Computed values

Th3P4-type Th3As4 by derived from the RPA on the volume (on r2SCAN's orbitals) → mass of Th per volume by the RPA 6.62 g/cm³